rev-vdW-DF2 run on SiHI₂ adsorbed on Ni-terminated δ-Ni₂Si(100) (axes b < a < c) precovered with 5.7 I per nm², 1.05 nm² of surface per periodic cell finished: d_min(I–Ni), adsorbate I to surface Ni = 2.57 Å, d_min(Si–Ni), adsorbate Si to surface Ni = 2.27 Å, longest intra-adsorbate I-Si bond length = 2.68 Å, d(Si–H) in the adsorbate = 1.49 Å